cubic IrAsTe in P2$_1$3
functional: r2SCAN
ratio of bulk to shear moduli (K/G): 1.49
longitudinal sound velocity v$_L$: 5.12 km s⁻¹
sound velocity v$_T$ (shear mode): 3.05 km s⁻¹
average sound velocity: 3.38 km s⁻¹
Θ$_D$: 371 K
amorphous limit of the lattice thermal conductivity: 0.85 W m⁻¹ K⁻¹

hexagonal YAu$_2$Ga in P6$_3$/mmc
functional: r2SCAN
remark: metallic, and in good metals electrons carry most of the heat
ratio of bulk to shear moduli (K/G): 2.83
longitudinal sound velocity v$_L$: 3.75 km s⁻¹
sound velocity v$_T$ (shear mode): 1.84 km s⁻¹
average sound velocity: 2.06 km s⁻¹
Θ$_D$: 226 K
amorphous limit of the lattice thermal conductivity: 0.56 W m⁻¹ K⁻¹

orthorhombic Pd$_4$Ge in Cmmm
functional: r2SCAN
remark: metallic, and in good metals electrons carry most of the heat
ratio of bulk to shear moduli (K/G): 3.22
longitudinal sound velocity v$_L$: 4.70 km s⁻¹
sound velocity v$_T$ (shear mode): 2.20 km s⁻¹
average sound velocity: 2.48 km s⁻¹
Θ$_D$: 294 K
amorphous limit of the lattice thermal conductivity: 0.80 W m⁻¹ K⁻¹

monoclinic La$_2$CuS$_4$ in P2$_1$/m
functional: r2SCAN
remark: metallic, and in good metals electrons carry most of the heat
ratio of bulk to shear moduli (K/G): 1.86
longitudinal sound velocity v$_L$: 4.91 km s⁻¹
sound velocity v$_T$ (shear mode): 2.75 km s⁻¹
average sound velocity: 3.06 km s⁻¹
Θ$_D$: 325 K
amorphous limit of the lattice thermal conductivity: 0.74 W m⁻¹ K⁻¹

tetragonal Ni$_9$Zn$_2$Ga in P4/mmm
functional: r2SCAN
remark: metallic, and in good metals electrons carry most of the heat
ratio of bulk to shear moduli (K/G): 2.43
longitudinal sound velocity v$_L$: 5.77 km s⁻¹
sound velocity v$_T$ (shear mode): 2.98 km s⁻¹
average sound velocity: 3.33 km s⁻¹
Θ$_D$: 446 K
amorphous limit of the lattice thermal conductivity: 1.3 W m⁻¹ K⁻¹

Y4Se3 in R-3m
functional: r2SCAN+rVV10
remark: metallic, and in good metals electrons carry most of the heat
ratio of bulk to shear moduli (K/G): 2.04
longitudinal sound velocity v$_L$: 4.68 km s⁻¹
sound velocity v$_T$ (shear mode): 2.55 km s⁻¹
average sound velocity: 2.84 km s⁻¹
Θ$_D$: 287 K
amorphous limit of the lattice thermal conductivity: 0.63 W m⁻¹ K⁻¹

tetragonal ZrTi$_2$Zn$_3$ in P4/mmm
functional: r2SCAN
remark: metallic, and in good metals electrons carry most of the heat
ratio of bulk to shear moduli (K/G): 2.10
longitudinal sound velocity v$_L$: 5.34 km s⁻¹
sound velocity v$_T$ (shear mode): 2.88 km s⁻¹
average sound velocity: 3.21 km s⁻¹
Θ$_D$: 378 K
amorphous limit of the lattice thermal conductivity: 0.96 W m⁻¹ K⁻¹

orthorhombic Y$_5$RuAu$_2$ in Pbam
functional: r2SCAN
remark: metallic, and in good metals electrons carry most of the heat
ratio of bulk to shear moduli (K/G): 3.35
longitudinal sound velocity v$_L$: 3.61 km s⁻¹
sound velocity v$_T$ (shear mode): 1.67 km s⁻¹
average sound velocity: 1.88 km s⁻¹
Θ$_D$: 191 K
amorphous limit of the lattice thermal conductivity: 0.45 W m⁻¹ K⁻¹

Ce2Br5 in P21/m
functional: r2SCAN+U
ratio of bulk to shear moduli (K/G): 1.58
longitudinal sound velocity v$_L$: 2.82 km s⁻¹
sound velocity v$_T$ (shear mode): 1.65 km s⁻¹
average sound velocity: 1.83 km s⁻¹
Θ$_D$: 170 K
amorphous limit of the lattice thermal conductivity: 0.33 W m⁻¹ K⁻¹

orthorhombic Pd$_4$Pt$_2$B in Fddd
functional: r2SCAN
remark: metallic, and in good metals electrons carry most of the heat
ratio of bulk to shear moduli (K/G): 5.25
longitudinal sound velocity v$_L$: 4.20 km s⁻¹
sound velocity v$_T$ (shear mode): 1.64 km s⁻¹
average sound velocity: 1.85 km s⁻¹
Θ$_D$: 228 K
amorphous limit of the lattice thermal conductivity: 0.71 W m⁻¹ K⁻¹

AlB2-type CrB2 in P6/mmm
functional: r2SCAN
remark: metallic, and in good metals electrons carry most of the heat
ratio of bulk to shear moduli (K/G): 1.15
longitudinal sound velocity v$_L$: 9.71 km s⁻¹
sound velocity v$_T$ (shear mode): 6.16 km s⁻¹
average sound velocity: 6.78 km s⁻¹
Θ$_D$: 1017 K
amorphous limit of the lattice thermal conductivity: 3.1 W m⁻¹ K⁻¹
experiment: Debye temperature 726 K

cubic Nb$_6$PtCu in Pm$\bar{3}$
functional: r2SCAN
remark: metallic, and in good metals electrons carry most of the heat
ratio of bulk to shear moduli (K/G): 2.38
longitudinal sound velocity v$_L$: 5.55 km s⁻¹
sound velocity v$_T$ (shear mode): 2.88 km s⁻¹
average sound velocity: 3.23 km s⁻¹
Θ$_D$: 374 K
amorphous limit of the lattice thermal conductivity: 0.95 W m⁻¹ K⁻¹

tetragonal MgAu$_2$Bi in P4/mmm
functional: r2SCAN
remark: metallic, and in good metals electrons carry most of the heat
ratio of bulk to shear moduli (K/G): 4.55
longitudinal sound velocity v$_L$: 2.94 km s⁻¹
sound velocity v$_T$ (shear mode): 1.21 km s⁻¹
average sound velocity: 1.37 km s⁻¹
Θ$_D$: 149 K
amorphous limit of the lattice thermal conductivity: 0.39 W m⁻¹ K⁻¹

tetragonal CrNi$_{12}$Ge$_3$ in P4/mmm
functional: r2SCAN
remark: metallic, and in good metals electrons carry most of the heat
ratio of bulk to shear moduli (K/G): 2.26
longitudinal sound velocity v$_L$: 6.04 km s⁻¹
sound velocity v$_T$ (shear mode): 3.19 km s⁻¹
average sound velocity: 3.56 km s⁻¹
Θ$_D$: 477 K
amorphous limit of the lattice thermal conductivity: 1.4 W m⁻¹ K⁻¹

monoclinic Ba$_5$In in C2/m
functional: r2SCAN
remark: metallic, and in good metals electrons carry most of the heat
ratio of bulk to shear moduli (K/G): 1.37
longitudinal sound velocity v$_L$: 2.24 km s⁻¹
sound velocity v$_T$ (shear mode): 1.36 km s⁻¹
average sound velocity: 1.50 km s⁻¹
Θ$_D$: 116 K
amorphous limit of the lattice thermal conductivity: 0.19 W m⁻¹ K⁻¹

La2NiZn in P21/m
functional: r2SCAN
remark: metallic, and in good metals electrons carry most of the heat
ratio of bulk to shear moduli (K/G): 3.52
longitudinal sound velocity v$_L$: 2.80 km s⁻¹
sound velocity v$_T$ (shear mode): 1.27 km s⁻¹
average sound velocity: 1.44 km s⁻¹
Θ$_D$: 145 K
amorphous limit of the lattice thermal conductivity: 0.34 W m⁻¹ K⁻¹

orthorhombic YAgAu$_2$ in Pmmn
functional: r2SCAN
remark: metallic, and in good metals electrons carry most of the heat
ratio of bulk to shear moduli (K/G): 5.28
longitudinal sound velocity v$_L$: 3.22 km s⁻¹
sound velocity v$_T$ (shear mode): 1.25 km s⁻¹
average sound velocity: 1.42 km s⁻¹
Θ$_D$: 156 K
amorphous limit of the lattice thermal conductivity: 0.43 W m⁻¹ K⁻¹

rhombohedral NiMnI$_4$ in R$\bar{3}$m
functional: r2SCAN+U+rVV10
ratio of bulk to shear moduli (K/G): 1.73
longitudinal sound velocity v$_L$: 2.66 km s⁻¹
sound velocity v$_T$ (shear mode): 1.52 km s⁻¹
average sound velocity: 1.69 km s⁻¹
Θ$_D$: 158 K
amorphous limit of the lattice thermal conductivity: 0.32 W m⁻¹ K⁻¹

orthorhombic Ba$_3$Hg$_{10}$In in Immm
functional: r2SCAN
remark: metallic, and in good metals electrons carry most of the heat
ratio of bulk to shear moduli (K/G): 3.67
longitudinal sound velocity v$_L$: 2.16 km s⁻¹
sound velocity v$_T$ (shear mode): 0.97 km s⁻¹
average sound velocity: 1.09 km s⁻¹
Θ$_D$: 106 K
amorphous limit of the lattice thermal conductivity: 0.24 W m⁻¹ K⁻¹

triclinic La$_4$Co$_3$CrO$_{12}$ in P$\bar{1}$
functional: r2SCAN+U
ratio of bulk to shear moduli (K/G): 1.98
longitudinal sound velocity v$_L$: 6.49 km s⁻¹
sound velocity v$_T$ (shear mode): 3.57 km s⁻¹
average sound velocity: 3.98 km s⁻¹
Θ$_D$: 527 K
amorphous limit of the lattice thermal conductivity: 1.5 W m⁻¹ K⁻¹

Sr2CaZn6 in P6/mmm
functional: r2SCAN
remark: metallic, and in good metals electrons carry most of the heat
ratio of bulk to shear moduli (K/G): 2.51
longitudinal sound velocity v$_L$: 3.63 km s⁻¹
sound velocity v$_T$ (shear mode): 1.85 km s⁻¹
average sound velocity: 2.08 km s⁻¹
Θ$_D$: 214 K
amorphous limit of the lattice thermal conductivity: 0.49 W m⁻¹ K⁻¹

cubic Sc$_2$RuRh in Fm$\bar{3}$m
functional: r2SCAN
remark: metallic, and in good metals electrons carry most of the heat
ratio of bulk to shear moduli (K/G): 2.26
longitudinal sound velocity v$_L$: 5.70 km s⁻¹
sound velocity v$_T$ (shear mode): 3.01 km s⁻¹
average sound velocity: 3.36 km s⁻¹
Θ$_D$: 394 K
amorphous limit of the lattice thermal conductivity: 1.0 W m⁻¹ K⁻¹

monoclinic Cs$_5$RbI$_6$ in C2/m
functional: r2SCAN+rVV10
ratio of bulk to shear moduli (K/G): 2.38
longitudinal sound velocity v$_L$: 2.16 km s⁻¹
sound velocity v$_T$ (shear mode): 1.12 km s⁻¹
average sound velocity: 1.26 km s⁻¹
Θ$_D$: 98 K
amorphous limit of the lattice thermal conductivity: 0.17 W m⁻¹ K⁻¹

monoclinic Ti$_4$Ir$_2$Pd$_3$ in C2/m
functional: r2SCAN
remark: metallic, and in good metals electrons carry most of the heat
ratio of bulk to shear moduli (K/G): 3.82
longitudinal sound velocity v$_L$: 4.89 km s⁻¹
sound velocity v$_T$ (shear mode): 2.15 km s⁻¹
average sound velocity: 2.43 km s⁻¹
Θ$_D$: 292 K
amorphous limit of the lattice thermal conductivity: 0.83 W m⁻¹ K⁻¹

orthorhombic BaFe$_2$OS$_2$ in Pmmn
functional: r2SCAN
ratio of bulk to shear moduli (K/G): 1.90
longitudinal sound velocity v$_L$: 4.56 km s⁻¹
sound velocity v$_T$ (shear mode): 2.53 km s⁻¹
average sound velocity: 2.82 km s⁻¹
Θ$_D$: 308 K
amorphous limit of the lattice thermal conductivity: 0.72 W m⁻¹ K⁻¹

Ba3Zn3(TeO6)(PO4)2 in P321
functional: r2SCAN
ratio of bulk to shear moduli (K/G): 2.39
longitudinal sound velocity v$_L$: 5.17 km s⁻¹
sound velocity v$_T$ (shear mode): 2.68 km s⁻¹
average sound velocity: 3.00 km s⁻¹
Θ$_D$: 367 K
amorphous limit of the lattice thermal conductivity: 0.99 W m⁻¹ K⁻¹

monoclinic Rh$_3$PtB$_2$ in Pm
functional: r2SCAN
remark: metallic, and in good metals electrons carry most of the heat
ratio of bulk to shear moduli (K/G): 3.97
longitudinal sound velocity v$_L$: 5.28 km s⁻¹
sound velocity v$_T$ (shear mode): 2.29 km s⁻¹
average sound velocity: 2.59 km s⁻¹
Θ$_D$: 335 K
amorphous limit of the lattice thermal conductivity: 1.0 W m⁻¹ K⁻¹

triclinic C$_8$H$_{16}$N$_2$O$_3$ in P$\bar{1}$
functional: r2SCAN+rVV10
ratio of bulk to shear moduli (K/G): 2.73
longitudinal sound velocity v$_L$: 4.22 km s⁻¹
sound velocity v$_T$ (shear mode): 2.09 km s⁻¹
average sound velocity: 2.35 km s⁻¹
Θ$_D$: 351 K
amorphous limit of the lattice thermal conductivity: 1.2 W m⁻¹ K⁻¹

tetragonal Zr$_2$Zn in I4/mcm
functional: r2SCAN
remark: metallic, and in good metals electrons carry most of the heat
ratio of bulk to shear moduli (K/G): 3.39
longitudinal sound velocity v$_L$: 4.62 km s⁻¹
sound velocity v$_T$ (shear mode): 2.13 km s⁻¹
average sound velocity: 2.39 km s⁻¹
Θ$_D$: 263 K
amorphous limit of the lattice thermal conductivity: 0.67 W m⁻¹ K⁻¹

orthorhombic Ca$_2$IrPdAl$_4$ in Amm2
functional: r2SCAN
remark: metallic, and in good metals electrons carry most of the heat
ratio of bulk to shear moduli (K/G): 1.50
longitudinal sound velocity v$_L$: 4.79 km s⁻¹
sound velocity v$_T$ (shear mode): 2.85 km s⁻¹
average sound velocity: 3.15 km s⁻¹
Θ$_D$: 346 K
amorphous limit of the lattice thermal conductivity: 0.79 W m⁻¹ K⁻¹

orthorhombic RbClO$_2$ in Cmcm
functional: r2SCAN
ratio of bulk to shear moduli (K/G): 2.39
longitudinal sound velocity v$_L$: 3.17 km s⁻¹
sound velocity v$_T$ (shear mode): 1.64 km s⁻¹
average sound velocity: 1.84 km s⁻¹
Θ$_D$: 201 K
amorphous limit of the lattice thermal conductivity: 0.49 W m⁻¹ K⁻¹

Y6Bi2SbSe3 in C2/m
functional: r2SCAN+rVV10
remark: metallic, and in good metals electrons carry most of the heat
ratio of bulk to shear moduli (K/G): 1.66
longitudinal sound velocity v$_L$: 4.40 km s⁻¹
sound velocity v$_T$ (shear mode): 2.54 km s⁻¹
average sound velocity: 2.82 km s⁻¹
Θ$_D$: 280 K
amorphous limit of the lattice thermal conductivity: 0.59 W m⁻¹ K⁻¹